Computed values

Compound & Symmetry & System & Functional & Remark & Result & lab value \\
\hline
Ba$_2$OsBiO$_6$ & R$\bar{3}$ & Cl$_\text{O}$ defect, substituted fraction x = 1/18 & r2SCAN & not the ground state & substitution energy 2.09 eV & - \\
Hf$_3$RuPd$_2$ & - & (110) slab, t ≈ 9 Å, outermost Pd atoms replaced with Pt & PBEsol & - & density of states within about 0.2 eV of the Fermi level 0.783 states/eV per atom & - \\
CdHgSSe & Cm & neutral v$_\text{S}$ defect (site 4 of 4), 32 atoms per supercell, pure elements as reference & PBEsol & - & formation energy 1.87 eV & - \\
PdCuAl$_2$ & P4/mmm & neutral v$_\text{Cu}$ defect, 32-atom supercell & AM05 & - & density of states within about 0.4 eV of the Fermi level 0.216 states/eV per atom & - \\
HfSn$_2$S$_2$Se$_4$ & - & 2D sheet & r2SCAN & - & ionization potential 6.23 eV & - \\
rutile magnesium fluoride & P4$_2$/mnm & (100) surface plane, 13.9 Å slab & HSE06 & - & computed smallest direct gap 8.908 eV & bulk MgF2 (P42/mnm): band gap = 12.2 eV \\
Fe$_8$Si & I4/mmm & (110) surface plane, 10.3 Å slab & r2SCAN & doubtful: it includes the strain energy of another functional's geometry & surface energy 0.44 J/m² & - \\
In$_2$GaAl$_3$P$_6$ & Pm & Si$_\text{In}$ defect (site 2 of 2), substituted fraction x = 1/4 & HSE06 & doubtful: it includes the strain energy of another functional's geometry & substitution energy 1.35 eV & - \\
Zn$_3$Cd$_3$S$_2$SeTe$_3$ & Cm & - & PET-OMat-S (machine-learned potential) & - & transverse speed of sound in a polycrystal 1.933 km/s; elastic Debye temperature 211.3 K & - \\
Cs$_3$RbCd$_2$Pb$_2$ & Pm & - & LDA & doubtful: it includes the strain energy of another functional's geometry & formation energy -0.21 eV per atom & - \\
YHfNi$_2$Al$_4$ & Amm2 & (010) surface plane, 8.1 Å slab & PBEsol & - & surface energy 1.94 J/m² & - \\
AuCu$_2$InSn$_4$ & P$\bar{3}$m1 & Pt$_\text{Cu}$ defect, substituted fraction x = 1/8 & r2SCAN & - & substitution energy -1.31 eV & - \\
Sc$_4$InC$_2$S & P$\bar{6}$m2 & (11$\bar{2}$0) surface plane, 8.4 Å slab & LDA & - & work function 3.57 eV & - \\
hexagonal chromium disilicide & - & W$_\text{Cr}$ defect, substituted fraction x = 1/9 & PBEsol & - & substitution energy 0.49 eV & - \\
Ag$_2$MnF$_6$ & C2/m & Pb$_\text{Ag}$ defect, substituted fraction x = 1/6 & HSE06 & doubtful & computed widest gap near the Fermi level 2.417 eV & - \\
FrRbO$_4$ & C2/m & (010) surface plane, 4.3 Å slab & r2SCAN & - & work function 3.65 eV & - \\